| formula | symmetry | case | method | remark | work function [eV] |
|---|---|---|---|---|---|
| monoclinic Nb5V (100) | C2/m | d_slab = 4.8 Å | r2SCAN | - | 3.64 |
| Ti3Ru2 | P4/mmm | (110) surface, 4.3 Å film | HSE12 | - | 4.17 |
| TlInF3 | I4/mmm | (101) surface, 12.7 Å film | HISS | doubtful | 4.27 |
| Zr2PdGa | P4/mmm | (110) surface, 6.4 Å film | PBEsol | - | 3.99 |